Task: estimate the PET-OMat-S (machine-learned potential) result for NbTa3CN3 (P3m1).
Answer: K0 321 GPa

Q: What does DFT-PBEsol give for A15 Zr3Au?
A: The K0 is 130 GPa.